Calculations on Ni$_{2}$Co$_{3}$O$_{8}$ (space group C2/m) with r²SCAN yield a D$_{calc}$ of 5.85 g/cm^3, an energy relative to the most stable decomposition products of 27 meV per atom, an atomisation energy per atom of 4.71 eV per atom and a total DOS at the Fermi energy of 0.19 per eV per atom.
With r2SCAN+U, we obtain for vanadium sesquioxide (space group Ibca) a D$_{calc}$ of 4.78 g/cm^3 and an energy relative to the most stable decomposition products of -46 meV per atom. In experiments on V2O3 (corundum, R-3c), the density is 4.87 g/cm³ (given as specific gravity).
With r2SCAN+rVV10, we obtain for LiRuIn$_{2}$ (space group Fm$\bar{3}$m) a D$_{calc}$ of 8.39 g/cm^3, an energy relative to the most stable decomposition products of 50 meV per atom, an atomisation energy per atom of 3.60 eV per atom and a total DOS at the Fermi energy of 0.48 per eV per atom.
With r2SCAN+U, we obtain for Ca$_{2}$MnSbO$_{6}$ (space group P2$_{1}$/m) a D$_{calc}$ of 4.97 g/cm^3 and an energy relative to the most stable decomposition products of 14 meV per atom.
With rev-vdW-DF2, we obtain for CuNbTe2 (space group P63mc) a D$_{calc}$ of 7.38 g/cm^3, an energy relative to the most stable decomposition products of 108 meV per atom and a total DOS at the Fermi energy of 0.06 per eV per atom.
Calculations on Ca$_{2}$HfO$_{4}$ (space group C2/m) with r²SCAN yield a D$_{calc}$ of 4.91 g/cm^3, an energy relative to the most stable decomposition products of 168 meV per atom and an atomisation energy per atom of 6.49 eV per atom.
Calculations on Na$_{2}$CuF$_{4}$ (space group P2$_{1}$/c) with r2SCAN+U yield a D$_{calc}$ of 3.68 g/cm^3 and an energy relative to the most stable decomposition products of -18 meV per atom.
With r²SCAN, we obtain for RuZn (space group P$\bar{6}$m2) a D$_{calc}$ of 10.03 g/cm^3, an energy relative to the most stable decomposition products of 155 meV per atom, an atomisation energy per atom of 3.85 eV per atom and a total DOS at the Fermi energy of 0.48 per eV per atom.
With r²SCAN, we obtain for Ir$_{3}$Se$_{8}$ (space group R$\bar{3}$) a D$_{calc}$ of 9.21 g/cm^3, an energy relative to the most stable decomposition products of -14 meV per atom, an atomisation energy per atom of 4.14 eV per atom and a total DOS at the Fermi energy of 0.38 per eV per atom.
Calculations on Cu$_{2}$ZnSiSe$_{3}$S (space group P1) with r2SCAN+rVV10 yield a D$_{calc}$ of 5.08 g/cm^3, an energy relative to the most stable decomposition products of 4 meV per atom and an atomisation energy per atom of 3.77 eV per atom.
Calculations on Ce$_{4}$Ge$_{5}$Si$_{2}$ (space group Cm) with r²SCAN yield a D$_{calc}$ of 6.43 g/cm^3, an energy relative to the most stable decomposition products of 20 meV per atom, an atomisation energy per atom of 4.79 eV per atom and a total DOS at the Fermi energy of 0.66 per eV per atom.
Calculations on ScSbTe$_{3}$ (space group R3m) with r2SCAN+rVV10 yield a D$_{calc}$ of 5.83 g/cm^3, an energy relative to the most stable decomposition products of 17 meV per atom and an atomisation energy per atom of 3.65 eV per atom.
With r2SCAN+rVV10, we obtain for Ti$_{4}$CrBi$_{2}$ (space group I4/mcm) a D$_{calc}$ of 7.90 g/cm^3, an energy relative to the most stable decomposition products of -13 meV per atom, an atomisation energy per atom of 4.31 eV per atom and a total DOS at the Fermi energy of 0.25 per eV per atom.
With r²SCAN, we obtain for NaSr7 (space group Fm-3m) a D$_{calc}$ of 2.41 g/cm^3, an energy relative to the most stable decomposition products of 30 meV per atom and a total DOS at the Fermi energy of 0.68 per eV per atom.
With r²SCAN, we obtain for TiCu4Si3 (space group P4/mmm) a D$_{calc}$ of 5.87 g/cm^3, an atomisation energy per atom of 4.43 eV per atom and a total DOS at the Fermi energy of 0.288 per eV per atom.
Calculations on K$_{2}$Ba$_{2}$O$_{3}$ (space group C2/m) with r²SCAN yield a D$_{calc}$ of 3.91 g/cm^3, an energy relative to the most stable decomposition products of 32 meV per atom and an atomisation energy per atom of 4.09 eV per atom.
Calculations on RbAgZrS$_{3}$ (space group Cmcm) with r2SCAN+rVV10 yield a D$_{calc}$ of 4.47 g/cm^3, an energy relative to the most stable decomposition products of 33 meV per atom and an atomisation energy per atom of 4.56 eV per atom.
With r²SCAN, we obtain for double perovskite Sr$_{2}$CaWO$_{6}$ (space group P2$_{1}$/c) a D$_{calc}$ of 5.93 g/cm^3, an energy relative to the most stable decomposition products of -38 meV per atom and an atomisation energy per atom of 6.13 eV per atom.
With r2SCAN+rVV10, we obtain for Ba$_{4}$BiAsO (space group I4mm) a D$_{calc}$ of 5.74 g/cm^3, an energy relative to the most stable decomposition products of -5 meV per atom and an atomisation energy per atom of 4.25 eV per atom.
With r²SCAN, we obtain for Y5Hg4Tl (space group P4/mmm) a D$_{calc}$ of 9.36 g/cm^3, an energy relative to the most stable decomposition products of 3 meV per atom, an atomisation energy per atom of 3.02 eV per atom and a total DOS at the Fermi energy of 0.72 per eV per atom.
With r²SCAN, we obtain for silver(II) oxide (space group P2$_{1}$/c) a D$_{calc}$ of 7.60 g/cm^3, an energy relative to the most stable decomposition products of -38 meV per atom and an atomisation energy per atom of 3.00 eV per atom. When AgO (P21/c) is measured, the density is 7.44 g/cm³ (298 K).
Calculations on NaMnCl$_{4}$ (space group C2/c) with r2SCAN+rVV10 yield a D$_{calc}$ of 2.60 g/cm^3, an energy relative to the most stable decomposition products of 10 meV per atom and an atomisation energy per atom of 3.29 eV per atom.
Calculations on Sr2MgH6 (space group P-3) with r2SCAN+rVV10 yield a D$_{calc}$ of 3.15 g/cm^3, an energy relative to the most stable decomposition products of -2 meV per atom and an atomisation energy per atom of 2.76 eV per atom.
With r2SCAN+rVV10, we obtain for Cu$_{2}$ZnGeSe$_{2}$S$_{2}$ (space group Pmn2$_{1}$) a D$_{calc}$ of 5.09 g/cm^3, an energy relative to the most stable decomposition products of 7 meV per atom and an atomisation energy per atom of 3.68 eV per atom.